Computed values

* cubic MgO(100) grown on trigonal CaMg₂Sb₂(101̄1): r²SCAN+rVV10 with HSE06 band edges VBO (film relative to the substrate) -2.92 eV, CBO (film relative to the substrate) 2.60 eV
* tetragonal ZrO₂(001) grown on cubic Ge(100): r²SCAN+rVV10 with HSE06 band edges VBO (film relative to the substrate) -4.45 eV, CBO (film relative to the substrate) 0.57 eV; vs experimental value: the interface of Ge with ZrO2: valence band offset = 3.22 eV (Ge's edge is the higher, film, ultrathin interfacial GeOx or Zr-O-Ge bonding, synchrotron photoemission), conduction band offset = 1.79 eV (ZrO2's edge is the higher, film, oxide grown by PLD, XPS)
* cubic AlAs(110) grown on tetragonal CdSiAs₂(110), lattice match 3: r²SCAN+rVV10 with dielectric-dependent hybrid r²SCAN band edges (remark: this method missed its lab check) VBO (film relative to the substrate) -0.41 eV, CBO (film relative to the substrate) 0.29 eV
* cubic CdTe(100) grown on tetragonal Rb₂HgO₂(001): r²SCAN+rVV10 with HSE06 band edges VBO (film relative to the substrate) 0.34 eV, CBO (film relative to the substrate) -1.76 eV
* F-43m BeSe(110) on Ama2 Sr2SnS4(100): r²SCAN+rVV10 with HSE06 band edges VBO (film relative to the substrate) 0.79 eV, CBO (film relative to the substrate) 0.54 eV
* Fd-3m Ca2Ta2O7(100) on Cmce Bi2TeO6(010): r²SCAN+rVV10 with HSE06 band edges VBO (film relative to the substrate) 1.03 eV, CBO (film relative to the substrate) 1.78 eV
* tetragonal AgAlTe₂(110) grown on cubic InAs(110), lattice match 2: r²SCAN+rVV10 with dielectric-dependent hybrid r²SCAN band edges (remark: this method missed its lab check) VBO (film relative to the substrate) -0.32 eV, CBO (film relative to the substrate) 1.67 eV
* orthorhombic YFeO₃(100) grown on orthorhombic YCrO₃(100): r²SCAN+rVV10 with HSE06 band edges VBO (film relative to the substrate) -0.32 eV, CBO (film relative to the substrate) -1.12 eV